Computed values

Mg4Ag2Zn2Ga [No. 2] | DFT-r2SCAN | imaginary part of the interband dielectric function at 3 eV: 8.7 | imaginary part of the interband dielectric function at 5 eV: 1.9
Eu2Tc2O7 [Fd-3m] | DFT-r2SCAN | imaginary part of the interband dielectric function at 3 eV: 1.5 | imaginary part of the interband dielectric function at 5 eV: 5.0
Rb2CdPuO6 [Fm-3m] | DFT-r2SCAN | imaginary part of the interband dielectric function at 3 eV: 5.8 | imaginary part of the interband dielectric function at 5 eV: 8.0
Sc2MnSi3 [No. 194] | DFT-r2SCAN | imaginary part of the interband dielectric function at 0.5 eV: 74 | imaginary part of the interband dielectric function at 0.75 eV: 49 | imaginary part of the interband dielectric function at 1 eV: 34 | imaginary part of the interband dielectric function at 1.25 eV: 24 | imaginary part of the interband dielectric function at 1.5 eV: 17 | imaginary part of the interband dielectric function at 2 eV: 17
Zr2PdIn [No. 123] | DFT-r2SCAN | imaginary part of the interband dielectric function at 3 eV: 12 | imaginary part of the interband dielectric function at 5 eV: 12
YScAs [No. 139] | DFT-r2SCAN | imaginary part of the interband dielectric function at 0.5 eV: 17 | imaginary part of the interband dielectric function at 0.75 eV: 14 | imaginary part of the interband dielectric function at 1 eV: 17 | imaginary part of the interband dielectric function at 1.25 eV: 16 | imaginary part of the interband dielectric function at 1.5 eV: 14 | imaginary part of the interband dielectric function at 2 eV: 9.4
Ca2Ni4SiP3 [No. 99] | DFT-r2SCAN | imaginary part of the interband dielectric function at 0.5 eV: 51 | imaginary part of the interband dielectric function at 0.75 eV: 32 | imaginary part of the interband dielectric function at 1 eV: 19 | imaginary part of the interband dielectric function at 1.25 eV: 14 | imaginary part of the interband dielectric function at 1.5 eV: 11 | imaginary part of the interband dielectric function at 2 eV: 8.7
TaNbPt [No. 42] | DFT-r2SCAN | imaginary part of the interband dielectric function at 3 eV: 18 | imaginary part of the interband dielectric function at 5 eV: 14
Cu2AgZn3 [No. 123] | DFT-r2SCAN | imaginary part of the interband dielectric function at 3 eV: 11 | imaginary part of the interband dielectric function at 5 eV: 4.3
CaY5Ag4 [No. 123] | DFT-r2SCAN | imaginary part of the interband dielectric function at 3 eV: 5.3 | imaginary part of the interband dielectric function at 5 eV: 4.2
NbWMo2B4 [No. 38] | DFT-r2SCAN | imaginary part of the interband dielectric function at 0.5 eV: 89 | imaginary part of the interband dielectric function at 0.75 eV: 55 | imaginary part of the interband dielectric function at 1 eV: 39 | imaginary part of the interband dielectric function at 1.25 eV: 29 | imaginary part of the interband dielectric function at 1.5 eV: 26 | imaginary part of the interband dielectric function at 2 eV: 17
YCo2Si4 [Pnma] | DFT-r2SCAN | imaginary part of the interband dielectric function at 3 eV: 17 | imaginary part of the interband dielectric function at 5 eV: 13
YRu2 [Fd-3m] | DFT-r2SCAN | imaginary part of the interband dielectric function at 0.5 eV: 76 | imaginary part of the interband dielectric function at 0.75 eV: 65 | imaginary part of the interband dielectric function at 1 eV: 55 | imaginary part of the interband dielectric function at 1.25 eV: 48 | imaginary part of the interband dielectric function at 1.5 eV: 61 | imaginary part of the interband dielectric function at 2 eV: 39
Sc4Ru7Si6 [No. 229] | DFT-r2SCAN | imaginary part of the interband dielectric function at 0.5 eV: 56 | imaginary part of the interband dielectric function at 0.75 eV: 37 | imaginary part of the interband dielectric function at 1 eV: 40 | imaginary part of the interband dielectric function at 1.25 eV: 28 | imaginary part of the interband dielectric function at 1.5 eV: 16 | imaginary part of the interband dielectric function at 2 eV: 21
RuRh5Ga6 [No. 71] | DFT-r2SCAN | imaginary part of the interband dielectric function at 3 eV: 13 | imaginary part of the interband dielectric function at 5 eV: 4.6
LaMgAuGa [No. 216] | DFT-r2SCAN | imaginary part of the interband dielectric function at 3 eV: 12 | imaginary part of the interband dielectric function at 5 eV: 5.9
V6NiAu [No. 200] | DFT-r2SCAN | imaginary part of the interband dielectric function at 3 eV: 17 | imaginary part of the interband dielectric function at 5 eV: 8.1
Hf2PdGa [No. 38] | DFT-r2SCAN | imaginary part of the interband dielectric function at 3 eV: 11 | imaginary part of the interband dielectric function at 5 eV: 10
YPd9In2 [No. 123] | DFT-r2SCAN | imaginary part of the interband dielectric function at 3 eV: 12 | imaginary part of the interband dielectric function at 5 eV: 6.7
AuTeSe [No. 13] | r2SCAN+rVV10 | imaginary part of the interband dielectric function at 0.5 eV: 44 | imaginary part of the interband dielectric function at 0.75 eV: 36 | imaginary part of the interband dielectric function at 1 eV: 38 | imaginary part of the interband dielectric function at 1.25 eV: 49 | imaginary part of the interband dielectric function at 1.5 eV: 42 | imaginary part of the interband dielectric function at 2 eV: 28
ZrAgAl [No. 63] | DFT-r2SCAN | imaginary part of the interband dielectric function at 0.5 eV: 42 | imaginary part of the interband dielectric function at 0.75 eV: 27 | imaginary part of the interband dielectric function at 1 eV: 26 | imaginary part of the interband dielectric function at 1.25 eV: 28 | imaginary part of the interband dielectric function at 1.5 eV: 28 | imaginary part of the interband dielectric function at 2 eV: 26
Ca3Ag2Al7 [No. 166] | DFT-r2SCAN | imaginary part of the interband dielectric function at 0.5 eV: 80 | imaginary part of the interband dielectric function at 0.75 eV: 44 | imaginary part of the interband dielectric function at 1 eV: 32 | imaginary part of the interband dielectric function at 1.25 eV: 24 | imaginary part of the interband dielectric function at 1.5 eV: 22 | imaginary part of the interband dielectric function at 2 eV: 21
SrPdAuAl2 [P4/nmm] | DFT-r2SCAN | imaginary part of the interband dielectric function at 0.5 eV: 108 | imaginary part of the interband dielectric function at 0.75 eV: 51 | imaginary part of the interband dielectric function at 1 eV: 38 | imaginary part of the interband dielectric function at 1.25 eV: 29 | imaginary part of the interband dielectric function at 1.5 eV: 20 | imaginary part of the interband dielectric function at 2 eV: 11
Dy4RhCd [No. 216] | DFT-r2SCAN | imaginary part of the interband dielectric function at 0.5 eV: 72 | imaginary part of the interband dielectric function at 0.75 eV: 46 | imaginary part of the interband dielectric function at 1 eV: 38 | imaginary part of the interband dielectric function at 1.25 eV: 36 | imaginary part of the interband dielectric function at 1.5 eV: 21 | imaginary part of the interband dielectric function at 2 eV: 19